Computed values

CaF2 [#136]
functional: DFT-r2SCAN
energy difference ΔE with respect to the fluorite structure: 82.92 meV per atom